Computed values

| compound | space group | functional | compression modulus [GPa] |
|---|---|---|---|
| W2MoMn3B4 | Amm2 | DFT-r2SCAN | 265 |
| Pt₂ZnAl₂ | P-3m1 | DFT-r2SCAN | 160 |
| SrIn | Cmcm | DFT-r2SCAN | 29 |
| La₂Ga₃Sn₃ | Pmmm | DFT-r2SCAN | 59 |